Simulation summary

r²SCAN predicts that Mg3Ga2P4 (space group P-42m) has a theoretical density of 2.94 g/cm3 and an atomization energy per atom of 3.18 eV per atom.